Simulation summary

GGA-PBEsol predicts that Ba2LaTaO6 (space group Pmm2) (at 2 GPa) has a distance from lanthanum to the furthest atom in its first coordination sphere of 2.408 Å and a relative volume change of -3.140 %.